DFT results

formula & space group & system & functional & result \\
\hline
monoclinic CdGePAs(010) surface & Cc, #9 & d_slab = 16.5 Å & HSEsol & VBM depth below vacuum 5.55 eV \\
tetragonal Hf5In(110) surface & P4/mmm, #123 & d_slab = 8.8 Å & HSE06 & calculated band gap 0.00 eV \\